gaseous Rh(MeCp)(chd), 10 Pa in 100 Pa of N2, chd: 1,3-cyclohexadiene
functional: unimolecular rate theory on ωB97M-V//PBE0-D3(BJ)
remark: this method missed its lab check on main-group rates; faster routes may be missing; the fastest channel needs a change of spin, so may be far slower; unsure, as CCSD(T) disagrees
log10 of an upper bound on the total one-step unimolecular decomposition rate in s⁻¹ (100 °C): -22.7
log10 of an upper bound on the total one-step unimolecular decomposition rate in s⁻¹ (200 °C): -13.5
log10 of an upper bound on the total one-step unimolecular decomposition rate in s⁻¹ (300 °C): -7.5
log10 of an upper bound on the total one-step unimolecular decomposition rate in s⁻¹ (400 °C): -3.3
temperature at which an upper bound on the total one-step unimolecular decomposition rate reaches 0.01 s⁻¹: 435 °C

gaseous Si(CH3)3(OC(CH3)(CHC(CH3)(O))), partial pressure 10 Pa in 100 Pa of N₂
functional: unimolecular rate theory on PBE0-D3(BJ)
remark: the same calculation in ωB97M-V missed its lab check on main-group rates; faster routes may be missing
log10 of an upper bound on the total one-step unimolecular decomposition rate in s⁻¹ (100 °C): -27.6
log10 of an upper bound on the total one-step unimolecular decomposition rate in s⁻¹ (200 °C): -18.7
log10 of an upper bound on the total one-step unimolecular decomposition rate in s⁻¹ (300 °C): -12.3
log10 of an upper bound on the total one-step unimolecular decomposition rate in s⁻¹ (400 °C): -7.7
temperature at which an upper bound on the total one-step unimolecular decomposition rate reaches 0.01 s⁻¹: 580 °C

gaseous MoCp2Cl2, 10 Pa in 100 Pa of N2
functional: unimolecular rate theory on PBE0-D3(BJ)
remark: the same calculation in ωB97M-V missed its lab check on main-group rates; the fastest channel needs a change of spin, so may be far slower
log10 of an upper bound on the total one-step unimolecular decomposition rate in s⁻¹ (100 °C): -11.5
log10 of an upper bound on the total one-step unimolecular decomposition rate in s⁻¹ (200 °C): -4.4
log10 of an upper bound on the total one-step unimolecular decomposition rate in s⁻¹ (300 °C): 0.2
log10 of an upper bound on the total one-step unimolecular decomposition rate in s⁻¹ (400 °C): 3.4
temperature at which an upper bound on the total one-step unimolecular decomposition rate reaches 0.01 s⁻¹: 245 °C

gaseous AlCpI2, partial pressure 10 Pa in 100 Pa of N₂
functional: unimolecular rate theory on r2SCAN-D4//PBE0-D3(BJ)
remark: the same calculation in ωB97M-V missed its lab check on main-group rates
log10 of an upper bound on the total one-step unimolecular decomposition rate in s⁻¹ (100 °C): -22.3
log10 of an upper bound on the total one-step unimolecular decomposition rate in s⁻¹ (200 °C): -13.4
log10 of an upper bound on the total one-step unimolecular decomposition rate in s⁻¹ (300 °C): -7.7
log10 of an upper bound on the total one-step unimolecular decomposition rate in s⁻¹ (400 °C): -3.6
temperature at which an upper bound on the total one-step unimolecular decomposition rate reaches 0.01 s⁻¹: 450 °C

gaseous AlCl, partial pressure 10 Pa in 100 Pa of N₂
functional: unimolecular rate theory on PBE0-D3(BJ)
remark: the same calculation in ωB97M-V missed its lab check on main-group rates
log10 of an upper bound on the total one-step unimolecular decomposition rate in s⁻¹ (100 °C): -62.1
log10 of an upper bound on the total one-step unimolecular decomposition rate in s⁻¹ (200 °C): -47.6
log10 of an upper bound on the total one-step unimolecular decomposition rate in s⁻¹ (300 °C): -38.1
log10 of an upper bound on the total one-step unimolecular decomposition rate in s⁻¹ (400 °C): -31.4

gaseous SiI3CH3, partial pressure 10 Pa in 100 Pa of N₂
functional: unimolecular rate theory on ωB97M-V//PBE0-D3(BJ)
remark: this method missed its lab check on main-group rates
log10 of an upper bound on the total one-step unimolecular decomposition rate in s⁻¹ (100 °C): -22.9
log10 of an upper bound on the total one-step unimolecular decomposition rate in s⁻¹ (200 °C): -14.4
log10 of an upper bound on the total one-step unimolecular decomposition rate in s⁻¹ (300 °C): -8.8
log10 of an upper bound on the total one-step unimolecular decomposition rate in s⁻¹ (400 °C): -5.0
temperature at which an upper bound on the total one-step unimolecular decomposition rate reaches 0.01 s⁻¹: 515 °C

gaseous Co(Me-amd)2, 10 Pa in 100 Pa of N2, Me-amd: N,N'-dimethylacetamidinate
functional: unimolecular rate theory on ωB97M(2)//PBE0-D3(BJ)
remark: the same calculation in ωB97M-V missed its lab check on main-group rates; a ground state's spin is unsure
log10 of an upper bound on the total one-step unimolecular decomposition rate in s⁻¹ (100 °C): -17.9
log10 of an upper bound on the total one-step unimolecular decomposition rate in s⁻¹ (200 °C): -9.8
log10 of an upper bound on the total one-step unimolecular decomposition rate in s⁻¹ (300 °C): -4.6
log10 of an upper bound on the total one-step unimolecular decomposition rate in s⁻¹ (400 °C): -0.9
temperature at which an upper bound on the total one-step unimolecular decomposition rate reaches 0.01 s⁻¹: 365 °C

gaseous Ir(CH2CHCH2)(CO)3, partial pressure 10 Pa in 100 Pa of N₂
functional: unimolecular rate theory on PBE0-D3(BJ)
remark: the same calculation in ωB97M-V missed its lab check on main-group rates
log10 of an upper bound on the total one-step unimolecular decomposition rate in s⁻¹ (100 °C): 4.1
log10 of an upper bound on the total one-step unimolecular decomposition rate in s⁻¹ (200 °C): 5.6
log10 of an upper bound on the total one-step unimolecular decomposition rate in s⁻¹ (300 °C): 6.3
log10 of an upper bound on the total one-step unimolecular decomposition rate in s⁻¹ (400 °C): 6.6

gaseous SiH3N(C(CH3)(NCH3))(CH3), 10 Pa in 100 Pa of N2
functional: unimolecular rate theory on PBE0-D3(BJ)
remark: the same calculation in ωB97M-V missed its lab check on main-group rates; faster routes may be missing
log10 of an upper bound on the total one-step unimolecular decomposition rate in s⁻¹ (100 °C): -17.3
log10 of an upper bound on the total one-step unimolecular decomposition rate in s⁻¹ (200 °C): -10.8
log10 of an upper bound on the total one-step unimolecular decomposition rate in s⁻¹ (300 °C): -6.5
log10 of an upper bound on the total one-step unimolecular decomposition rate in s⁻¹ (400 °C): -3.2
temperature at which an upper bound on the total one-step unimolecular decomposition rate reaches 0.01 s⁻¹: 445 °C

gaseous TiCl3, partial pressure 10 Pa in 100 Pa of N₂
functional: unimolecular rate theory on r2SCAN-D4//PBE0-D3(BJ)
remark: the same calculation in ωB97M-V missed its lab check on main-group rates
log10 of an upper bound on the total one-step unimolecular decomposition rate in s⁻¹ (100 °C): -48.8
log10 of an upper bound on the total one-step unimolecular decomposition rate in s⁻¹ (200 °C): -35.7
log10 of an upper bound on the total one-step unimolecular decomposition rate in s⁻¹ (300 °C): -27.3
log10 of an upper bound on the total one-step unimolecular decomposition rate in s⁻¹ (400 °C): -21.5

gaseous Ir(acac)(CO)2, 10 Pa in 100 Pa of N2, acac: acetylacetonate
functional: unimolecular rate theory on ωB97M(2)//PBE0-D3(BJ)
remark: the same calculation in ωB97M-V missed its lab check on main-group rates
log10 of an upper bound on the total one-step unimolecular decomposition rate in s⁻¹ (100 °C): -22.4
log10 of an upper bound on the total one-step unimolecular decomposition rate in s⁻¹ (200 °C): -13.7
log10 of an upper bound on the total one-step unimolecular decomposition rate in s⁻¹ (300 °C): -8.1
log10 of an upper bound on the total one-step unimolecular decomposition rate in s⁻¹ (400 °C): -4.2
temperature at which an upper bound on the total one-step unimolecular decomposition rate reaches 0.01 s⁻¹: 475 °C

gaseous MoI4, 10 Pa in 100 Pa of N2
functional: unimolecular rate theory on r2SCAN-D4//PBE0-D3(BJ)
remark: the same calculation in ωB97M-V missed its lab check on main-group rates
log10 of an upper bound on the total one-step unimolecular decomposition rate in s⁻¹ (100 °C): -16.6
log10 of an upper bound on the total one-step unimolecular decomposition rate in s⁻¹ (200 °C): -10.2
log10 of an upper bound on the total one-step unimolecular decomposition rate in s⁻¹ (300 °C): -6.2
log10 of an upper bound on the total one-step unimolecular decomposition rate in s⁻¹ (400 °C): -3.5
temperature at which an upper bound on the total one-step unimolecular decomposition rate reaches 0.01 s⁻¹: 475 °C

gaseous CH3NCH2, partial pressure 10 Pa in 100 Pa of N₂
functional: unimolecular rate theory on ωB97M-V//PBE0-D3(BJ)
remark: this method missed its lab check on main-group rates; faster routes may be missing
log10 of an upper bound on the total one-step unimolecular decomposition rate in s⁻¹ (100 °C): -25.5
log10 of an upper bound on the total one-step unimolecular decomposition rate in s⁻¹ (200 °C): -16.8
log10 of an upper bound on the total one-step unimolecular decomposition rate in s⁻¹ (300 °C): -11.3
log10 of an upper bound on the total one-step unimolecular decomposition rate in s⁻¹ (400 °C): -7.4
temperature at which an upper bound on the total one-step unimolecular decomposition rate reaches 0.01 s⁻¹: 630 °C

gaseous Mo(PF3)6, partial pressure 10 Pa in 100 Pa of N₂
functional: unimolecular rate theory on ωB97M-V//PBE0-D3(BJ)
remark: this method missed its lab check on main-group rates
log10 of an upper bound on the total one-step unimolecular decomposition rate in s⁻¹ (100 °C): -4.4
log10 of an upper bound on the total one-step unimolecular decomposition rate in s⁻¹ (200 °C): 0.9
log10 of an upper bound on the total one-step unimolecular decomposition rate in s⁻¹ (300 °C): 4.4
log10 of an upper bound on the total one-step unimolecular decomposition rate in s⁻¹ (400 °C): 6.5
temperature at which an upper bound on the total one-step unimolecular decomposition rate reaches 0.01 s⁻¹: 140 °C

gaseous dmbd, 10 Pa in 100 Pa of N2, dmbd: 2,3-dimethylbutadiene
functional: unimolecular rate theory on CCSD(T)//PBE0-D3(BJ)
remark: the same calculation in ωB97M-V missed its lab check on main-group rates; faster routes may be missing
log10 of an upper bound on the total one-step unimolecular decomposition rate in s⁻¹ (100 °C): -33.8
log10 of an upper bound on the total one-step unimolecular decomposition rate in s⁻¹ (200 °C): -22.4
log10 of an upper bound on the total one-step unimolecular decomposition rate in s⁻¹ (300 °C): -15.0
log10 of an upper bound on the total one-step unimolecular decomposition rate in s⁻¹ (400 °C): -9.8
temperature at which an upper bound on the total one-step unimolecular decomposition rate reaches 0.01 s⁻¹: 635 °C

gaseous AlH2(iPr-amd), 10 Pa in 100 Pa of N2, iPr-amd: N,N'-diisopropylacetamidinate
functional: unimolecular rate theory on PBE0-D3(BJ)
remark: the same calculation in ωB97M-V missed its lab check on main-group rates
log10 of an upper bound on the total one-step unimolecular decomposition rate in s⁻¹ (100 °C): -17.2
log10 of an upper bound on the total one-step unimolecular decomposition rate in s⁻¹ (200 °C): -11.0
log10 of an upper bound on the total one-step unimolecular decomposition rate in s⁻¹ (300 °C): -6.9
log10 of an upper bound on the total one-step unimolecular decomposition rate in s⁻¹ (400 °C): -3.8
temperature at which an upper bound on the total one-step unimolecular decomposition rate reaches 0.01 s⁻¹: 465 °C

gaseous NbOCl3, partial pressure 10 Pa in 100 Pa of N₂
functional: unimolecular rate theory on ωB97M-V//PBE0-D3(BJ)
remark: this method missed its lab check on main-group rates
log10 of an upper bound on the total one-step unimolecular decomposition rate in s⁻¹ (100 °C): -42.6
log10 of an upper bound on the total one-step unimolecular decomposition rate in s⁻¹ (200 °C): -30.3
log10 of an upper bound on the total one-step unimolecular decomposition rate in s⁻¹ (300 °C): -22.4
log10 of an upper bound on the total one-step unimolecular decomposition rate in s⁻¹ (400 °C): -17.0

gaseous cyclo[CH(SiH3)CHCHCHCH], partial pressure 10 Pa in 100 Pa of N₂
functional: unimolecular rate theory on CCSD(T)//PBE0-D3(BJ)
remark: the same calculation in ωB97M-V missed its lab check on main-group rates; faster routes may be missing
log10 of an upper bound on the total one-step unimolecular decomposition rate in s⁻¹ (100 °C): -22.6
log10 of an upper bound on the total one-step unimolecular decomposition rate in s⁻¹ (200 °C): -13.8
log10 of an upper bound on the total one-step unimolecular decomposition rate in s⁻¹ (300 °C): -8.1
log10 of an upper bound on the total one-step unimolecular decomposition rate in s⁻¹ (400 °C): -4.2
temperature at which an upper bound on the total one-step unimolecular decomposition rate reaches 0.01 s⁻¹: 470 °C

gaseous RuOF4, 10 Pa in 100 Pa of N2
functional: unimolecular rate theory on CCSD(T)//PBE0-D3(BJ)
remark: the same calculation in ωB97M-V missed its lab check on main-group rates
log10 of an upper bound on the total one-step unimolecular decomposition rate in s⁻¹ (100 °C): -21.9
log10 of an upper bound on the total one-step unimolecular decomposition rate in s⁻¹ (200 °C): -14.0
log10 of an upper bound on the total one-step unimolecular decomposition rate in s⁻¹ (300 °C): -9.0
log10 of an upper bound on the total one-step unimolecular decomposition rate in s⁻¹ (400 °C): -5.7
temperature at which an upper bound on the total one-step unimolecular decomposition rate reaches 0.01 s⁻¹: 565 °C

gaseous [CH3][N]1[SiH]2[N]([CH3])[C]12[CH3], 10 Pa in 100 Pa of N2
functional: unimolecular rate theory on r2SCAN-D4//PBE0-D3(BJ)
remark: the same calculation in ωB97M-V missed its lab check on main-group rates; faster routes may be missing
log10 of an upper bound on the total one-step unimolecular decomposition rate in s⁻¹ (100 °C): -16.1
log10 of an upper bound on the total one-step unimolecular decomposition rate in s⁻¹ (200 °C): -8.7
log10 of an upper bound on the total one-step unimolecular decomposition rate in s⁻¹ (300 °C): -4.0
log10 of an upper bound on the total one-step unimolecular decomposition rate in s⁻¹ (400 °C): -0.6
temperature at which an upper bound on the total one-step unimolecular decomposition rate reaches 0.01 s⁻¹: 355 °C

gaseous MoCl3, partial pressure 10 Pa in 100 Pa of N₂
functional: unimolecular rate theory on ωB97M-V//PBE0-D3(BJ)
remark: this method missed its lab check on main-group rates
log10 of an upper bound on the total one-step unimolecular decomposition rate in s⁻¹ (100 °C): -39.2
log10 of an upper bound on the total one-step unimolecular decomposition rate in s⁻¹ (200 °C): -28.2
log10 of an upper bound on the total one-step unimolecular decomposition rate in s⁻¹ (300 °C): -21.2
log10 of an upper bound on the total one-step unimolecular decomposition rate in s⁻¹ (400 °C): -16.3

gaseous cyclo[C(CO)CHCHCHCH], partial pressure 10 Pa in 100 Pa of N₂
functional: unimolecular rate theory on r2SCAN-D4//PBE0-D3(BJ)
remark: the same calculation in ωB97M-V missed its lab check on main-group rates; faster routes may be missing
log10 of an upper bound on the total one-step unimolecular decomposition rate in s⁻¹ (100 °C): -28.7
log10 of an upper bound on the total one-step unimolecular decomposition rate in s⁻¹ (200 °C): -18.7
log10 of an upper bound on the total one-step unimolecular decomposition rate in s⁻¹ (300 °C): -12.2
log10 of an upper bound on the total one-step unimolecular decomposition rate in s⁻¹ (400 °C): -7.7
temperature at which an upper bound on the total one-step unimolecular decomposition rate reaches 0.01 s⁻¹: 590 °C

gaseous AlH3(N(CH3)3), partial pressure 10 Pa in 100 Pa of N₂
functional: unimolecular rate theory on CCSD(T)//PBE0-D3(BJ)
remark: the same calculation in ωB97M-V missed its lab check on main-group rates
log10 of an upper bound on the total one-step unimolecular decomposition rate in s⁻¹ (100 °C): -1.6
log10 of an upper bound on the total one-step unimolecular decomposition rate in s⁻¹ (200 °C): 2.1
log10 of an upper bound on the total one-step unimolecular decomposition rate in s⁻¹ (300 °C): 4.1
log10 of an upper bound on the total one-step unimolecular decomposition rate in s⁻¹ (400 °C): 5.3
temperature at which an upper bound on the total one-step unimolecular decomposition rate reaches 0.01 s⁻¹: 90 °C

gaseous Co(acac)2, 10 Pa in 100 Pa of N2, acac: acetylacetonate
functional: unimolecular rate theory on ωB97M-V//PBE0-D3(BJ)
remark: this method missed its lab check on main-group rates
log10 of an upper bound on the total one-step unimolecular decomposition rate in s⁻¹ (100 °C): -20.8
log10 of an upper bound on the total one-step unimolecular decomposition rate in s⁻¹ (200 °C): -13.3
log10 of an upper bound on the total one-step unimolecular decomposition rate in s⁻¹ (300 °C): -8.4
log10 of an upper bound on the total one-step unimolecular decomposition rate in s⁻¹ (400 °C): -4.9
temperature at which an upper bound on the total one-step unimolecular decomposition rate reaches 0.01 s⁻¹: 515 °C

gaseous MoH2Cp2, 10 Pa in 100 Pa of N2
functional: unimolecular rate theory on r2SCAN-D4//PBE0-D3(BJ)
remark: the same calculation in ωB97M-V missed its lab check on main-group rates; the fastest channel needs a change of spin, so may be far slower
log10 of an upper bound on the total one-step unimolecular decomposition rate in s⁻¹ (100 °C): -7.1
log10 of an upper bound on the total one-step unimolecular decomposition rate in s⁻¹ (200 °C): -2.4
log10 of an upper bound on the total one-step unimolecular decomposition rate in s⁻¹ (300 °C): 0.7
log10 of an upper bound on the total one-step unimolecular decomposition rate in s⁻¹ (400 °C): 3.0
temperature at which an upper bound on the total one-step unimolecular decomposition rate reaches 0.01 s⁻¹: 210 °C

gaseous Rh(EtCp)(chd), 10 Pa in 100 Pa of N2, chd: 1,3-cyclohexadiene
functional: unimolecular rate theory on ωB97M(2)//PBE0-D3(BJ)
remark: the same calculation in ωB97M-V missed its lab check on main-group rates; faster routes may be missing; the fastest channel needs a change of spin, so may be far slower
log10 of an upper bound on the total one-step unimolecular decomposition rate in s⁻¹ (100 °C): -31.4
log10 of an upper bound on the total one-step unimolecular decomposition rate in s⁻¹ (200 °C): -20.3
log10 of an upper bound on the total one-step unimolecular decomposition rate in s⁻¹ (300 °C): -13.0
log10 of an upper bound on the total one-step unimolecular decomposition rate in s⁻¹ (400 °C): -7.9
temperature at which an upper bound on the total one-step unimolecular decomposition rate reaches 0.01 s⁻¹: 575 °C

gaseous CoO, partial pressure 10 Pa in 100 Pa of N₂
functional: unimolecular rate theory on ωB97M(2)//PBE0-D3(BJ)
remark: the same calculation in ωB97M-V missed its lab check on main-group rates
log10 of an upper bound on the total one-step unimolecular decomposition rate in s⁻¹ (100 °C): -50.8
log10 of an upper bound on the total one-step unimolecular decomposition rate in s⁻¹ (200 °C): -38.7
log10 of an upper bound on the total one-step unimolecular decomposition rate in s⁻¹ (300 °C): -30.8
log10 of an upper bound on the total one-step unimolecular decomposition rate in s⁻¹ (400 °C): -25.2

gaseous Rh(C2H4)2Cp, partial pressure 10 Pa in 100 Pa of N₂
functional: unimolecular rate theory on ωB97M(2)//PBE0-D3(BJ)
remark: the same calculation in ωB97M-V missed its lab check on main-group rates
log10 of an upper bound on the total one-step unimolecular decomposition rate in s⁻¹ (100 °C): -7.1
log10 of an upper bound on the total one-step unimolecular decomposition rate in s⁻¹ (200 °C): -1.7
log10 of an upper bound on the total one-step unimolecular decomposition rate in s⁻¹ (300 °C): 1.7
log10 of an upper bound on the total one-step unimolecular decomposition rate in s⁻¹ (400 °C): 4.1
temperature at which an upper bound on the total one-step unimolecular decomposition rate reaches 0.01 s⁻¹: 195 °C

gaseous Br2, partial pressure 10 Pa in 100 Pa of N₂
functional: unimolecular rate theory on ωB97M(2)//PBE0-D3(BJ)
remark: the same calculation in ωB97M-V missed its lab check on main-group rates
log10 of an upper bound on the total one-step unimolecular decomposition rate in s⁻¹ (100 °C): -18.3
log10 of an upper bound on the total one-step unimolecular decomposition rate in s⁻¹ (200 °C): -13.0
log10 of an upper bound on the total one-step unimolecular decomposition rate in s⁻¹ (300 °C): -9.6
log10 of an upper bound on the total one-step unimolecular decomposition rate in s⁻¹ (400 °C): -7.2

gaseous MoOF4, partial pressure 10 Pa in 100 Pa of N₂
functional: unimolecular rate theory on PBE0-D3(BJ)
remark: the same calculation in ωB97M-V missed its lab check on main-group rates
log10 of an upper bound on the total one-step unimolecular decomposition rate in s⁻¹ (100 °C): -39.7
log10 of an upper bound on the total one-step unimolecular decomposition rate in s⁻¹ (200 °C): -27.4
log10 of an upper bound on the total one-step unimolecular decomposition rate in s⁻¹ (300 °C): -19.6
log10 of an upper bound on the total one-step unimolecular decomposition rate in s⁻¹ (400 °C): -14.3

gaseous HMe-amd, 10 Pa in 100 Pa of N2, HMe-amd: N,N'-dimethylacetamidine
functional: unimolecular rate theory on ωB97M-V//PBE0-D3(BJ)
remark: this method missed its lab check on main-group rates; faster routes may be missing
log10 of an upper bound on the total one-step unimolecular decomposition rate in s⁻¹ (100 °C): -26.3
log10 of an upper bound on the total one-step unimolecular decomposition rate in s⁻¹ (200 °C): -16.7
log10 of an upper bound on the total one-step unimolecular decomposition rate in s⁻¹ (300 °C): -10.4
log10 of an upper bound on the total one-step unimolecular decomposition rate in s⁻¹ (400 °C): -6.0
temperature at which an upper bound on the total one-step unimolecular decomposition rate reaches 0.01 s⁻¹: 530 °C

gaseous CH2NCCH, 10 Pa in 100 Pa of N2
functional: unimolecular rate theory on CCSD(T)//PBE0-D3(BJ)
remark: the same calculation in ωB97M-V missed its lab check on main-group rates; faster routes may be missing
log10 of an upper bound on the total one-step unimolecular decomposition rate in s⁻¹ (100 °C): -41.6
log10 of an upper bound on the total one-step unimolecular decomposition rate in s⁻¹ (200 °C): -29.2
log10 of an upper bound on the total one-step unimolecular decomposition rate in s⁻¹ (300 °C): -21.2
log10 of an upper bound on the total one-step unimolecular decomposition rate in s⁻¹ (400 °C): -15.6